Calculated properties

When a Tc-for-Ga substitution in gallium nitride (GaN) (charge +2, spin 1, about C3v symmetry, nucleus: Ga with 4 N at 1.93 to 2.03 Å, 3.26 Å from the atom with the most spin, mean of 3 alike) is calculated with PBEsol on HSE06 geometries, the ⁶⁹Ga quadrupole coupling constant is 26.2 MHz and the N↑ − N↓ in the atom's Voronoi cell is 0.015 electrons.